DFT (r2SCAN) gives SnV₁₆S₂₄ (No. 2) a crystal elongation from the Wulff construction of 1.56, a flatness of the Wulff polyhedron of 3.68, a Wulff area ratio A_{hkl}/A_total for the dominant form of 68 %, a weighted surface energy of the Wulff shape of 0.27 J m-2, a formation energy E_f of 5 nm NPs of -1.147 eV atom⁻¹ and a degree of sphericity of the equilibrium crystal habit of 0.61. DFT (r2SCAN) predicts that Ti₁₀Cd₂PbB₁₆ (No. 156) has a crystal elongation from the Wulff construction of 1, a flatness of the Wulff polyhedron of 3.04, a Wulff area ratio A_{hkl}/A_total for the dominant form of 55 %, a weighted surface energy of the Wulff shape of 1.78 J m-2, a formation energy E_f of 5 nm NPs of -0.739 eV atom⁻¹ and a degree of sphericity of the equilibrium crystal habit of 0.76.